Formula  Space group  Case  Method  Remark  Result
alpha-aluminum(III) oxide  R-3c, no. 167  C_Al defect, charge +2, spin 1/2, about C1 symmetry, nucleus: Al with 6 O at 1.86 to 2.02 Å, 2.02 Å from the atom with the most spin  PBEsol on HSE06 geometries  -  quadrupole coupling constant C_Q(²⁷Al) 3.09 MHz; integrated spin magnetization in the atom's Voronoi volume -0.004 electrons
a-InGaZnO (In:Ga:Zn = 4:2:3)  -  O atom (bonded to 2 In and 2 Zn at 2.02 to 2.12 Å), non-defective cell, melt-quench realization 1  r²SCAN  such values missed their lab check; a learned potential made the glass  nuclear quadrupole coupling constant C_Q of ¹⁷O 2.29 MHz; electric field gradient asymmetry parameter 0.61
zinc blende AlN with Y on 33.3% of the cation sites  -  stress-free, one quasi-random Al32Y16N48 cell  r²SCAN+rVV10  not checked against measurements  unit-cell dimension a 4.649 Å
C (carbon)  Fd-3m, no. 227  Al_C defect, charge +1, spin 1, about C3v symmetry, nucleus: C with 3 C at 1.51 Å and 1 Al at 1.76 Å, 2.93 Å from the atom with the most spin  DD-PBE0 on HSE06 geometries  probably depends on the cell's size  A_iso(¹³C) -2.52 MHz; dipolar ¹³C hyperfine coupling constant T (A∥ = a_iso + 2T) -0.32 MHz; integrated spin magnetization in the atom's Voronoi volume 0.007 electrons
HfZrO4  Cmmm  Ge on Zr's site  r²SCAN with HSE06 band edges  -  E_ZPL (hole capture, initial charge -2) 3.49 eV; reorganization energy for hole capture by the q = -2 defect 1.22 eV; average phonon energy for hole capture in charge state -2 60 meV; lower-bound Huang-Rhys factor for capture of a hole by the defect with charge -2 20.4; classical hole capture barrier (q = -2) 1.05 eV; emission bandwidth at 300 K for hole capture by a center of charge -2 0.70 eV
O-vacancy defect in a-In-Ga-Zn-O of metal composition In:Ga:Zn = 2:1:2 (atomic)  -  161-atom cell, configuration 4  DD-PBE0 + transition-state theory with r²SCAN prefactors  a learned potential made the glass; not checked against measurements; corrected for the glass's own relaxation  log10(D [cm²/s]) (q = +2, T = 100 °C) -21.3; log10(D [cm²/s]) (q = +2, T = 200 °C) -17.0; log10(D [cm²/s]) (q = +2, T = 300 °C) -14.3; log10(D [cm²/s]) (q = +2, T = 400 °C) -12.4
adsorbed HN(CH3)2 on Al-terminated Al3Ti(110)  -  -  detailed balance with unit sticking on rev-vdW-DF2  this method missed its lab check on binding energies  desorption rate constant at 200 °C, log10(k/s⁻¹) 5.6; desorption rate constant at 300 °C, log10(k/s⁻¹) 7.5; desorption rate constant at 400 °C, log10(k/s⁻¹) 8.8
underdense amorphous InGaZnO4 of density 5.53 g/cm³  -  O atom (bonded to 2 Ga and 1 Zn; 3.80 Å from the defect) at interstitial H (charge +1; as a hydroxyl; nearest metals Ga at 2.4 Å, In at 2.7 Å, Ga at 2.8 Å, Zn at 2.9 Å and Ga at 2.9 Å)  r²SCAN  such values missed their lab check; a learned potential made the glass  nuclear quadrupole coupling constant C_Q of ¹⁷O 4.88 MHz; electric field gradient asymmetry parameter 0.55
O6 Re2 Sb1  C2/c, no. 15  r2SCAN-relaxed structure, b < c < a  HSE06 + Boltzmann transport with a constant relaxation time  the same calculation in r2SCAN missed its lab check on Hall coefficients for a constant mean free path; so anisotropic that a polycrystal's value can lie far from the mean; numerically unsure, as it hardly conducts in one direction  orientation-averaged normal Hall coefficient at 295 K (low field, negative for n-type conduction) -4.76 ×10⁻¹⁰ m³/C
adsorbate-free Si(100) with buckled Si-Si dimers in a p(2×2) arrangement  -  F atom (bonded to S; one of 4 alike) of intact adsorbed SF4, coverage 0.85 × 10¹⁴ cm⁻²  r²SCAN on r²SCAN+rVV10 geometries  at best metastable, as a reacted form is lower  initial-state Bader charge of F (no core hole) -0.67 e; atoms-in-molecules (AIM) charge on F with the core vacancy present and its charge counted 0.01 e; number of electrons gained by the adsorbate on core-hole formation from Bader analysis, which overestimates the charge transfer 0.37; full span of initial-state F 1s XPS shifts within the set of like atoms (highest − lowest) 0.10 eV
ZrO2 (zirconium(IV) oxide)  P4_2/nmc, no. 137  tetragonal structure, in shear on (010) along [001], other stresses relaxed  r²SCAN  -  length of the most stretched Zr–O bond at 0% shear strain 2.399 Å; length of the most stretched Zr–O bond at 1.4% shear strain 2.430 Å; length of the most stretched Zr–O bond at 2.4% shear strain 2.460 Å; length of the most stretched Zr–O bond at 3% shear strain 2.477 Å; length of the most stretched Zr–O bond at 3.5% shear strain 2.494 Å; length of the most stretched Zr–O bond at 4.4% shear strain 2.523 Å
gas-phase dissociative electron attachment e⁻ + SiHEt2 → SiHEt⁻ + C2H5  -  -  r²SCAN-D4//ωB97X-D3(BJ)  not checked against measurements  0 K thermochemical threshold energy 1.61 eV
step in which adsorbed Ir(CH2CHCH2)2 and adsorbed O react to give adsorbed Ir(CH2CHCH2) and adsorbed CH2CH(CH2)O on Ir(211)  -  -  harmonic transition-state theory on r²SCAN+rVV10//rev-vdW-DF2  the same calculation in rev-vdW-DF2 missed its lab check on barriers; only an estimate, as no saddle converged  log10 of the forward rate constant in s⁻¹ at 200 °C, per site at unit coverages -16.1; log10 of the forward rate constant in s⁻¹ at 300 °C, per site at unit coverages -10.9; log10 of the forward rate constant in s⁻¹ at 400 °C, per site at unit coverages -7.2; log10 of the reverse rate constant in s⁻¹ at 300 °C, per site at unit coverages -2.3
bare tungsten(110)  -  tetrakis(dimethylamido)hafnium adsorbed on a full inhibitor layer of isopropanol (bound by iPrOH → C3H7O* + ½ H2; 4.0 per nm²), in-plane cell area 1.48 nm², pressure of the gas 10 Pa  transition-state theory on rev-vdW-DF2//r²SCAN+rVV10  not checked against measurements; with estimated vibrations  lg θ_eq for molecular adsorption at 250 °C, with no reactions considered -10.3
O-covered Pt(111) at a coverage of 7.5 O atoms/nm², starting from the clean surface  -  reaction 1/2 O2(g) → O(surface), 0.80 nm² surface cell  rev-vdW-DF2//r²SCAN+rVV10  r2SCAN+rVV10 missed its lab check; a rebuilt layer, which a real surface needn't reach; r2SCAN+rVV10's magnetism here may be an artefact  mean differential reaction energy over the range from zero to this coverage -1.04 eV; coverage-averaged reaction energy, 5.0 nm⁻² → this coverage -0.85 eV
the gas-phase reaction GaMe2Et → GaMe2 + Et  -  -  ωB97M-V//PBE0-D3(BJ)  not checked against measurements  bond dissociation enthalpy, ΔH_298 294.9 kJ mol⁻¹; reaction Gibbs energy, Δ_rG, at T = 298 K and p = 1 bar 242 kJ mol⁻¹; reaction Gibbs energy, Δ_rG, at T = 500 K and p = 1 bar 205 kJ mol⁻¹; reaction Gibbs energy, Δ_rG, at T = 700 K and p = 1 bar 169 kJ mol⁻¹
SiClF adsorbed on Si-terminated IrSi(011) (axes b < a < c)  -  -  rev-vdW-DF2  -  q_Bader(ads) 0.62 e; ΔWF on adsorption, 1.57 nm² per adsorbate 0.19 eV; highest-frequency harmonic mode of the adsorbate 830 1/cm
gaseous GeH3(NHMe)  -  name: (methylamino)germane  PBE0-D3(BJ)//ωB97X-D3(BJ)  not checked against measurements  ionisation energy (vertical) 8.77 eV; IP_ad 8.11 eV
α-cristobalite SiO2(101) with 4.9 F per nm²  -  etch step (*O)3SiF + ClF3(g) → (*O)2SiF2 + *OClF2 (ClF3 breaking the Si-O back bond), 1.63 nm² cell  HSE06-D3(BJ)//r²SCAN+rVV10 with a CCSD(T) cluster correction  r2SCAN+rVV10 missed its lab check on barriers; a lower path may exist  ΔE‡ relative to the adsorbed reactants 1.04 eV; saddle-point energy relative to the separated-reactant asymptote 0.82 eV; overall E_a (max. rise from any state to a later state) 1.04 eV
zinc-blende Al0.75Sc0.25N doped with 12.5% Be on the cation sublattice and compensated by 4.17% vacancies on the N sublattice  -  zero pressure, one Al30Sc12Be6N46 SQS  GGA-PBEsol  not checked against measurements  unit-cell dimension a 4.465 Å
*CH2OH → *CHOH + *H over Ru(0001)  -  -  RPBE//rev-vdW-DF2  not checked against measurements  reaction energy relative to isolated adsorbed species, without coadsorbate interactions -0.20 eV
near-interface As dangling bond back-bonded to one Al, one Ga and one In in Al2O3/As-terminated In0.5Ga0.5As(001)  -  1.0 Å into the In0.5Ga0.5As from interface 2, the lower As-terminated (001) face of In0.5Ga0.5As against Al2O3, total charge +1, reaction: As-H + H in a bond of the channel → bare As + H2  HISS  one path at one site in one model; the bonds that change differ from those named; not checked against measurements  reaction energy 1.59 eV
ZrO2 with the monoclinic P21/c structure and 6.25% cationic substitution by Ti  -  -1% biaxial strain relative to the polar phase's (111) plane, lowest-energy orientation for this phase, one Zr30Ti2O64 SQS cell  r²SCAN  not checked against measurements; the monoclinic phase is strongly distorted  energy above the polar Pca2_1 film -4.3 meV per formula unit
pseudomorphic Cu on Al(110)  -  3 monolayers  r²SCAN+rVV10  two layers have merged into one denser, buckled layer  work function Φ 4.76 eV; minimum interatomic distance between the first monolayer and substrate Al 2.41 Å; size of the outermost atomic layer's Hirshfeld spin moment, per atom 0.00 Bohr magnetons; surface d-band center vs. E_F, top layer -2.43 eV